4H-SiC (P63mc), Ag on C's site, on the 2b site with 4 Si neighbours at a mean 1.88 Å / HSE06 / distance between Ag and its nearest neighbor Si in the 0 charge state 2.31 Å / Ag off-site displacement, q = 0 0.45 Å / distance between Ag and its nearest neighbor Si in the -1 charge state 2.28 Å / Ag off-site displacement, q = -1 0.36 Å